Calculated properties

| formula | space group | system | functional | remark | result |
|---|---|---|---|---|---|
| 4H-silicon carbide | - | point defect W<sub>i</sub>, total spin moment of 0 μB in the +4 charge state and 1 μB in the +3 charge state | HSE06 | an unsure charge correction; such values missed their lab check | relaxation energy (charge +4, from the geometry of charge +3) 0.51 eV; Huang Rhys factor (charge +4, from the geometry of charge +3) 17; effective phonon energy (charge +4, along the +4/+3 configuration coordinate) 26 meV; relaxation energy (charge +3, from the geometry of charge +4) 0.59 eV; Huang Rhys factor (charge +3, from the geometry of charge +4) 20; effective phonon energy (charge +3, along the +4/+3 configuration coordinate) 27 meV |
| the gas-phase dissociative electron attachment e⁻ + RhCp(CO)(PF3) → Rh(CO)(PF3)⁻ + Cp | - | - | r2SCAN-D4//ωB97X-D3(BJ) | not checked against measurements | thermochemical threshold energy at 0 K 1.41 eV |
| monoclinic HfO2 | P21/c | interstitial Ag, net spin 0 μB at charge +3 and 1 μB at charge +2 | HISS | this method missed its lab check | transition level above valence band (+3/+2) 1.46 eV; transition level below conduction band (+3/+2) 5.11 eV |
| Si dangling bond backed by two C and one N near the nitrided SiO<sub>2</sub>/4H-SiC(11-20) interface | - | 0.6 Å into the 4H-SiC from interface 1, total charge +1, reaction: Si-H + H in a bond of the channel → bare Si + H2 | HSE06 + transition-state theory with a kT/h prefactor | one path at one site in one model; the bonds that change differ from those named; this method missed its lab check | log10 of the zero-point-corrected forward rate per second (at 125 °C) 3.9; log10 of the zero-point-corrected forward rate per second (at 400 °C) 7.8; log10 of the zero-point-corrected reverse rate per second (at 125 °C) 0.2; log10 of the zero-point-corrected reverse rate per second (at 400 °C) 5.6 |
| inward diffusion of B at the Al-terminated θ-CuAl2(001) surface | - | 1.4 B atoms/nm², from its most stable site up to 2.15 Å deep to that 2.15 to 4.3 Å deep | rev-vdW-DF2 + harmonic transition-state theory | not checked against measurements | log10 of the rate constant in s⁻¹ (200 °C) 9.4; log10 of the rate constant in s⁻¹ (300 °C) 10.0; log10 of the rate constant in s⁻¹ (400 °C) 10.5 |
| tetragonal ordered Ge<sub>0.25</sub>Si<sub>0.75</sub> | P-4m2 | point defect Na<sub>Ge</sub>, ordered alloy | HSE06 | a charge may not be stable; a further charge may be stable; this method missed its lab check | lowest stable charge -1 e |
| bis(hexafluoroacetylacetonato)copper adsorbed on α-cristobalite SiO2(101) with 4.9 single silanols per nm² | - | coverage 0.61 × 10¹⁴ cm⁻², molecular state | r2SCAN+rVV10 | - | shortest bond from adsorbate Cu to surface O 2.37 Å; shortest hydrogen bond (O-H···F, from the surface's H to the acceptor) 2.17 Å; largest change in Cu-O bond length on adsorption 0.034 Å; largest change in C-F bond length on adsorption 0.016 Å |
| the gas-phase dissociative ionization e⁻ + In(O)Me → InO⁺ (as loosely held pieces) + CH3 + 2 e⁻ | - | - | ωB97M-V//ωB97X-D3(BJ) | not checked against measurements | thermochemical threshold energy at 0 K 11.06 eV |
| the reaction AlH(CH3)2I* + ScI2* → Al(CH3)2I* + ScHI2* on Al/Sc-terminated Al3Sc(111) | - | - | harmonic transition-state theory on RPBE//rev-vdW-DF2 | the barrier may be too low, as DFT didn't follow the whole path; a lower minimum lies just before the saddle | log10 of the forward rate constant in s⁻¹ (200 °C, per site at unit coverages) 12.0; log10 of the forward rate constant in s⁻¹ (300 °C, per site at unit coverages) 12.1; log10 of the forward rate constant in s⁻¹ (400 °C, per site at unit coverages) 12.1 |
| the asymmetric 27.8° grain boundary (2 -8 7)/(-10 4 1) (Σ13) in bcc W | - | - | r2SCAN + Landauer transport | this method missed its lab check | specific resistance 1.50 fΩ m²; mean electron reflection probability (incident from the (2 -8 7) grain) 54.6 %; mean electron reflection probability (incident from the (-10 4 1) grain) 56.6 %; Landauer conductance per area 0.3699 ×10¹⁵ S/m² |
| 4H hexagonal elemental silver | - | - | LAK | not checked against measurements | ballistic conductance per area (across the (0001) plane) 0.856 ×10¹⁵ S/m²; ballistic conductance per area (across the (10-10) plane) 0.861 ×10¹⁵ S/m²; ballistic conductance per area (across the (11-20) plane) 0.912 ×10¹⁵ S/m²; ballistic conductance per area (across the (10-11) plane) 0.863 ×10¹⁵ S/m²; ballistic conductance per area (mean over all planes) 0.874 ×10¹⁵ S/m² |
| substrate-free Hf<sub>0.5</sub>Zr<sub>0.5</sub>O<sub>2</sub> film with a thickness of 6 cation layers, cut parallel to the (001) plane of the polar Pca21 crystal | - | polar axis c, Hf and Zr in alternate planes, with 1 × (O replaced by NH) on each face per 26 Å² cell, faces named by its polarization as cut | r2SCAN+rVV10 | not checked against measurements; the film left that phase as it relaxed, and what it became depends on the search; sensitive to the arrangement of H; the k-mesh can miss a band edge | ionisation energy (polarization's positive face) 5.80 eV; ionisation energy (polarization's negative face) 5.48 eV; electron affinity (polarization's positive face) 2.56 eV; electron affinity (polarization's negative face) 2.24 eV; computed band gap (counting any surface states) 3.24 eV |
| non-crystalline Al<sub>2</sub>O<sub>3</sub> with 7.2 surface OH groups per square nanometer | - | reaction O-H* + MoO2Cl2 → O-MoO2Cl* + HCl at a full inhibitor layer of 1-octanethiol (bound by OctSH + OH* → C8H17S* + H2O; 4.5 per nm²), 1.11 nm² of surface per supercell | r2SCAN+rVV10 | an unconfirmed saddle; one patch of a glass that a learned potential made; the slab has a lower form | Bader charge of the reacting O atom at the transition state -1.58 e; Bader charge of the reacting H atom at the transition state 0.40 e; Bader charge of the reacting Mo atom at the transition state 2.46 e; Bader charge of the reacting Cl atom at the transition state -0.44 e |
| a-Si<sub>3</sub>N<sub>4</sub> with 4.3 NH<sub>2</sub>/nm² and 4.3 NH/nm² | - | HfCl4 adsorbed on a full inhibitor layer of methanesulfonic acid (bound by MeSO3H + NH2* → CH3SO3* + NH3; 3.4 per nm²), 1.16 nm² of surface per supercell | transition-state theory on HSE06-D3(BJ)//r2SCAN+rVV10 | not checked against measurements; one patch of a glass that a learned potential made; the slab has a lower form; with estimated vibrations | Arrhenius activation energy of molecular desorption (250 °C) 1.54 eV; log10 of the rate constant of molecular desorption in s⁻¹ (150 °C) -0.6; log10 of the rate constant of molecular desorption in s⁻¹ (250 °C) 2.9; log10 of the rate constant of molecular desorption in s⁻¹ (350 °C) 5.3 |
| F-doped amorphous In-Zn-O (one F_O, In:Zn = 1:1) | - | - | HSE06 | a learned potential made the glass; not checked against measurements; the sites that gave a value needn't be typical | standard deviation over sites of the reaction energy of filling the O vacancy (from ½F2, charge 0 when empty and +1 when filled, Fermi level at the conduction band minimum) 0.39 eV |
| AlClI2 adsorbed on Al-terminated γ-TiAl(110) | - | - | detailed balance with unit sticking on optB88-vdW//rev-vdW-DF2 | the same calculation in rev-vdW-DF2 missed its lab check on binding energies | log10 of the desorption rate constant in s⁻¹ (200 °C) -5.3; log10 of the desorption rate constant in s⁻¹ (300 °C) -1.4; log10 of the desorption rate constant in s⁻¹ (400 °C) 1.4 |
| surface reaction CH<sub>3</sub>C(O)O(ads) + O(ads) → CH<sub>2</sub>C(O)O(ads) + OH(ads) on Cu(111) | - | - | harmonic transition-state theory on r2SCAN+rVV10//rev-vdW-DF2 | the same calculation in rev-vdW-DF2 missed its lab check on barriers; no saddle was found on the path | log10 of the forward rate constant in s⁻¹ (200 °C, per site at unit coverages) 2.5; log10 of the forward rate constant in s⁻¹ (300 °C, per site at unit coverages) 4.4; log10 of the forward rate constant in s⁻¹ (400 °C, per site at unit coverages) 5.8; log10 of the backward rate constant in s⁻¹ (300 °C, per site at unit coverages) 8.4 |
| Ti in place of one Si atom 1.4 Å below the Si-terminated NiSi2(111) surface | - | - | BEEF-vdW on rescaled rev-vdW-DF2 geometries | the same calculation in rev-vdW-DF2 missed its lab check on pure metals | substitution energy (Ti taken from solid Ti, Si returned to solid Si) -0.11 eV; segregation energy (from the like site 4.6 Å deep, negative if this site is favored) 0.39 eV |
| elementary step Ti(HBr)(NH)Br<sub>2</sub>* → Ti(NH)Br<sub>2</sub>* + HBr* on TiN(100) with mixed N/Ti termination | - | - | r2SCAN+rVV10//rev-vdW-DF2 | the same calculation in rev-vdW-DF2 missed its lab check; freeing the products takes more than this barrier; a reactant or product has no intact minimum | activation barrier from the adsorbed reactant 0.11 eV |
| CH<sub>3</sub>CO(a) → CH<sub>3</sub>C(a) + O(a) on the Rh(111) facet | - | - | harmonic transition-state theory on rev-vdW-DF2 | this method missed its lab check on barriers | log10 of the forward rate constant in s⁻¹ (200 °C) -1.0; log10 of the forward rate constant in s⁻¹ (300 °C) 1.3; log10 of the forward rate constant in s⁻¹ (400 °C) 3.0; log10 of the backward rate constant in s⁻¹ (300 °C, per site at unit coverages) -1.6 |
| cubic barium fluoride | Fm-3m | (111) slab, fluorite-type structure, 17.9 Å slab, relaxed in the 1×1 cell, cut between atomic planes 1.79 Å apart, with F outermost on both sides, for the outermost F atom | r²SCAN | - | outward displacement from the bulk site -0.11 Å; lateral displacement from the bulk site 0.00 Å; Bader charge -0.86 e; shortest F-Ba distance 2.653 Å |
| sinoite (disilicon dinitride oxide) | - | point defect Sn<sub>Si</sub>, charge -1, spin 1/2, about C1 symmetry, nucleus: Si with 1 O at 1.62 Å and 3 N at 1.72 to 1.75 Å, 3.02 Å from the atom with the most spin | r2SCAN on HSE06 geometries | this charge is never the stable one; the isotropic part lacks core polarization | isotropic ²⁹Si hyperfine coupling a 11.0 MHz; axial ²⁹Si hyperfine coupling b (A∥ = a + 2b) -0.81 MHz |
| HfCl<sub>4</sub> adsorption on fluorinated rutile-phase SnO<sub>2</sub>(110) (4.7 F_t and 4.7 F_br per nm²) | - | coverage 0.78 × 10¹⁴ cm⁻², molecular state | rev-vdW-DF2//r2SCAN+rVV10 | not checked against measurements; partly dissociated, with a bond stretched by over 18%; depends on the slab's thickness; a bond of the surface opens | adsorption energy (negative if bound) -1.05 eV |
| gas-phase reaction Al(nPr)3 → Al(nPr)2 + nPr | - | - | a collision-limit estimate on ωB97M(2)//PBE0-D3(BJ) | not checked against measurements | log10 of an upper bound on the high-pressure rate constant in s⁻¹ (200 °C) -15.7; log10 of an upper bound on the high-pressure rate constant in s⁻¹ (300 °C) -9.2; log10 of an upper bound on the high-pressure rate constant in s⁻¹ (400 °C) -4.7 |